At the r²SCAN+rVV10 with HSE06 band edges level, a vacant Mg site in monoclinic Zn2MgTe3 [Cc, #9] (in the growth limit that most favours this defect) (remark: further charges may be stable) shows a ΔHf (EF = E_VBM + Eg/2) of 0.64 eV.
According to r²SCAN with HSE06 band edges, Si at the As position in orthorhombic Mg2AsN3 [Cmc21, #36] (remark: further charges may be stable) has a zero-phonon line (ZPL) for electron capture at q = 0 of 2.90 eV, a relaxation energy for electron capture in charge state 0 of 0.65 eV, a mean phonon energy ħω for electron capture at q = 0 of 72 meV, a lower bound on the electron–phonon coupling strength (Huang–Rhys S) for electron capture at defect charge 0 of 9.0, a classical electron capture barrier for charge state 0 of 1.95 eV and a vertical emission energy for radiative electron capture by the 0 state of 2.25 eV.
According to DD-RSH-CAM, an interstitial H atom in monoclinic Na3SiSe4 [P21/c, #14] has an E(1+/1-) - E_VBM of 1.66 eV and an E_CBM - E(1+/1-) of 2.01 eV.
At the r²SCAN with HSE06 band edges level, N at the O position in monoclinic AuAsOS [P21, #4] (under growth conditions most conducive to the defect, on the 2a site at (0.3, 0.63, 0.62)) (remark: further charges may be stable) shows a ΔHf (EF = E_VBM + Eg/2) of 2.32 eV.
At the DFT-r2SCAN level, a random alloy of Ba3VNbO8 [R-3m, #166] shows a mixing enthalpy of 3.5 meV per atom, a symmetric Margules parameter W of 0.090 eV per shared site, a calculated density of 5.25 g cm⁻³ and a relative volume deviation from Vegard's law of -0.1 %.
According to DFT-r2SCAN, the (001) facet of orthorhombic TiZr2N [Immm, #71] (Zr-terminated, with TiN beneath) has a direction-averaged surface stress (tensile positive) of 1.9 N/m.
At the DFT-HSE06 level, the (31-3) facet of monoclinic CdHgTe2 [Cm, #8] (CdHgTe2-terminated, with CdHgTe2 beneath, from the bulk band edges) shows an E_vac − E_VBM of 5.4 eV.
According to DFT-r2SCAN, the (001) surface of AgZn2AlSe4 [I-42m] (ending in half a plane of Zn over 2 Se, from the bulk band edges) has an E_vac − E_VBM of 5.7 eV.